First-principles data

aqueous-phase ligand exchange [Zn(H<sub>2</sub>O)<sub>6</sub>]²⁺ + C<sub>4</sub>H<sub>4</sub>O<sub>4</sub>²⁻ → [Zn(C<sub>4</sub>H<sub>4</sub>O<sub>4</sub>)(H<sub>2</sub>O)<sub>5</sub>] + H<sub>2</sub>O, ligand, in any protonation state: succinate / r2SCAN-D4/SMD//B3LYP-D4 with no outer waters (remark: the same calculation in ωB97M-V/SMD missed its lab check; the method's mean absolute error on like measurements is 8.8 log units) / common logarithm of the equilibrium binding constant at 25 °C 12.4
complexation equilibrium [Ru(H<sub>2</sub>O)<sub>6</sub>]²⁺ + C<sub>2</sub>H<sub>2</sub>N<sub>3</sub>⁻ ⇌ [Ru(C<sub>2</sub>H<sub>2</sub>N<sub>3</sub>)(H<sub>2</sub>O)<sub>5</sub>]⁺ + H<sub>2</sub>O in water, ligand, in any protonation state: 1,2,4-triazole / ωB97M-V/SMD//B3LYP-D4 with 12 explicit outer waters plus a DLPNO-CCSD(T) correction found without them (remark: the same calculation in ωB97M-V/SMD missed its lab check; the method's mean absolute error on like measurements is 2.3 log units; a structure keeps a stray imaginary mode) / common logarithm of the equilibrium binding constant at 25 °C 12.8
reaction of aqueous [HfCl<sub>3</sub>(H<sub>2</sub>O)<sub>5</sub>]⁺ with Cl⁻ yielding dissolved [HfCl<sub>4</sub>(H<sub>2</sub>O)<sub>2</sub>] plus 3 H<sub>2</sub>O / ωB97M-V/C-PCM//B3LYP-D4 with no outer waters (remark: the same calculation in ωB97M-V/SMD missed its lab check) / common logarithm of the equilibrium binding constant at 25 °C 8.8
aqueous equilibrium [Fe(H2O)6]³⁺ + C10H12N2O8⁴⁻ ⇌ [Fe(C10H12N2O8)(H2O)]⁻ + 5 H2O, ligand, in any protonation state: ethylenediaminetetraacetate / LC-ωPBE-D3(BJ)/SMD//B3LYP-D4 with no outer waters (remark: the same calculation in ωB97M-V/SMD missed its lab check; the method's mean absolute error on like measurements is 8.8 log units; a ligand is largely a radical, so the oxidation state is only formal) / common logarithm of the equilibrium binding constant at 25 °C 74.9
[Ru(H<sub>2</sub>O)<sub>6</sub>]³⁺ + C<sub>2</sub>F<sub>3</sub>O<sub>2</sub>⁻ ⇌ [Ru(C<sub>2</sub>F<sub>3</sub>O<sub>2</sub>)(H<sub>2</sub>O)<sub>5</sub>]²⁺ + H<sub>2</sub>O in water, ligand, in any protonation state: trifluoroacetate / r2SCAN-D4/SMD//B3LYP-D4 with no outer waters (remark: the same calculation in ωB97M-V/SMD missed its lab check; the method's mean absolute error on like measurements is 8.8 log units) / common logarithm of the equilibrium binding constant at 25 °C 9.9
reaction of aqueous [BiCl<sub>2</sub>(H<sub>2</sub>O)<sub>6</sub>]⁺ with Cl⁻ yielding dissolved [BiCl<sub>3</sub>(H<sub>2</sub>O)<sub>3</sub>] plus 3 H<sub>2</sub>O / r2SCAN-D4/SMD//B3LYP-D4 with no outer waters (remark: the same calculation in ωB97M-V/SMD missed its lab check; the method's mean absolute error on like measurements is 8.8 log units) / common logarithm of the equilibrium binding constant at 25 °C 10.7
[Co(H<sub>2</sub>O)<sub>6</sub>]²⁺ + C<sub>2</sub>H<sub>3</sub>N<sub>3</sub> ⇌ [Co(C<sub>2</sub>H<sub>3</sub>N<sub>3</sub>)(H<sub>2</sub>O)<sub>5</sub>]²⁺ + H<sub>2</sub>O in water, ligand, in any protonation state: 1,2,3-triazole / r2SCAN-D4/SMD//B3LYP-D4 with no outer waters (remark: the same calculation in ωB97M-V/SMD missed its lab check; the method's mean absolute error on like measurements is 8.8 log units) / common logarithm of the equilibrium binding constant at 25 °C 0.7
the aqueous equilibrium [IrCl(H2O)5]²⁺ + Cl⁻ ⇌ [IrCl2(H2O)4]⁺ + H2O / ωB97M-V/SMD//B3LYP-D4 with 12 explicit outer waters plus a DLPNO-CCSD(T) correction found without them (remark: the same calculation in ωB97M-V/SMD missed its lab check; the method's mean absolute error on like measurements is 2.3 log units) / common logarithm of the equilibrium binding constant at 25 °C 2.1
the aqueous equilibrium [Cu(NH3)2]⁺ + NH3 ⇌ [Cu(NH3)3]⁺ / ωB97M-V/SMD//B3LYP-D4 with no outer waters (remark: this method missed its lab check; the method's mean absolute error on like measurements is 8.1 log units) / common logarithm of the equilibrium binding constant at 25 °C 0.0 / ΔG° of reaction at 25 °C -0.3 kJ/mol
aqueous equilibrium [Cd(HO2)2(H2O)5] + HO2⁻ ⇌ [Cd(HO2)3(H2O)2]⁻ + 3 H2O, ligand, in any protonation state: peroxide / r2SCAN-D4/SMD//B3LYP-D4 with 12 explicit outer waters (remark: the same calculation in ωB97M-V/SMD missed its lab check; the method's mean absolute error on like measurements is 1.9 log units) / common logarithm of the equilibrium binding constant at 25 °C -3.8
complexation equilibrium Cu(H<sub>2</sub>O)<sub>4</sub>⁺ + NH<sub>2</sub>OH = Cu(NH<sub>2</sub>OH)(H<sub>2</sub>O)<sub>3</sub>⁺ + H<sub>2</sub>O in aqueous medium, ligand, in any protonation state: hydroxylamine / PBE0-D3(BJ)/SMD//B3LYP-D4 with 12 explicit outer waters (remark: the same calculation in ωB97M-V/SMD missed its lab check; the method's mean absolute error on like measurements is 2.2 log units) / common logarithm of the equilibrium binding constant at 25 °C 6.3
[Ga(H<sub>2</sub>O)<sub>6</sub>]³⁺ + C<sub>2</sub>F<sub>3</sub>O<sub>2</sub>⁻ ⇌ [Ga(C<sub>2</sub>F<sub>3</sub>O<sub>2</sub>)(H<sub>2</sub>O)<sub>5</sub>]²⁺ + H<sub>2</sub>O in water, ligand, in any protonation state: trifluoroacetate / ωB97M-V/SMD//B3LYP-D4 with no outer waters (remark: this method missed its lab check; the method's mean absolute error on like measurements is 8.1 log units) / common logarithm of the equilibrium binding constant at 25 °C 6.2 / ΔG° of reaction at 25 °C -35.7 kJ/mol